DFT results

According to r²SCAN, diffusion of interstitial Pd in cubic Sc<sub>2</sub>O<sub>3</sub> (scandia) in Ia-3, cubic (bixbyite, net charge 0) has a migration barrier in all three dimensions of 0.80 eV.
According to RPA+ on HSE06's orbitals, diffusion of interstitial vanadium in GaP (gallium(III) phosphide) (zinc-blende, doubly positive, unpaired electrons: 3) has a migration energy for three-dimensional diffusion of 1.66 eV.
At the RPA+ on r²SCAN's orbitals level, Zr migration by the interstitial mechanism in SiC (3C, charge +4) (remark: In r2SCAN a form with the displaced host atom further from the guest, or the host further rearranged, lies up to 0.5 eV below the lowest compact form; this method missed its lab check) shows a migration energy for three-dimensional diffusion of 2.62 eV.
At the r²SCAN level, the Y–vacancy pair moving on the Ti sublattice in tetragonal TiO<sub>2</sub> (titania) in P4<sub>2</sub>/mnm, tetragonal (rutile, net charge -5) (remark: The guest and the vacancy have formal charges of one sign, so they may repel, and be kept together only by the definition) shows an E<sub>m</sub> along [0 0 1] of 2.10 eV, a highest TS energy among impurity hops of 1.44 eV and a three-dimensional diffusion barrier (upper limit) of 2.26 eV.
At the RPA+ on HSE06's orbitals level, diffusion of interstitial As in ZnSe (zinc(II) selenide) (zinc-blende, singly positive) (remark: this method missed its lab check) shows a migration energy for three-dimensional diffusion of 0.72 eV.
At the r²SCAN level, vacancy-mediated O self-diffusion in HfO<sub>2</sub> (hafnia) (monoclinic, doubly positive) (remark: not checked against measurements) shows a single-hop diffusion barrier at the second-shortest hop distance of 2.57 Å of 0.34 eV.
According to HSE, diffusion of interstitial As in rhombohedral LiTaO<sub>3</sub> (lithium tantalate) in R3c, rhombohedral (rhombohedral, triply positive) has a migration barrier in all three dimensions of 3.02 eV.
At the HSE level, diffusion of interstitial Sn in AlAs (aluminum arsenide) (zinc-blende, net charge 0) shows a migration energy for three-dimensional diffusion of 0.87 eV.
According to HSE, diffusion of interstitial As in cubic CaF<sub>2</sub> (calcium fluoride) in Fm-3m, cubic (fluorite-type, triply positive) (remark: 3 of the search's elastic bands or relaxations gave no result, which could hide a lower path; r2SCAN's barrier changed by -0.37 eV from the smaller supercell to the larger, so it may not be converged in the cell's size; The lowest form's or the saddle's largest moves, in the smaller cell and then in HSE06, add up to over 0.8 Å, so HSE06's value is less sure) has a migration barrier in all three dimensions of 2.40 eV.
At the RPA+ on r²SCAN's orbitals level, diffusion of interstitial H in MoS<sub>2</sub> (molybdenum disulphide) (bulk 2H, singly positive) (remark: this method missed its lab check) shows a migration energy barrier E<sub>m</sub> within the (0 0 1) plane of 0.29 eV.
According to r²SCAN, O migration by the interstitial mechanism in BN in P63/mmc (hexagonal, charge 0) has a 2D migration barrier in the (0 0 1) plane of 0.59 eV and a three-dimensional diffusion barrier (upper limit) of 1.96 eV.
At the RPA+ on r²SCAN's orbitals level, diffusion of interstitial C in GeO<sub>2</sub> (germania) (α-quartz, net charge +4) (remark: r2SCAN's barrier changed by +0.40 eV from the smaller supercell to the larger, so it may not be converged in the cell's size; In r2SCAN a form with the displaced host atom further from the guest, or the host further rearranged, lies up to 0.3 eV below the lowest compact form; this method missed its lab check) shows a migration energy for three-dimensional diffusion of 1.49 eV.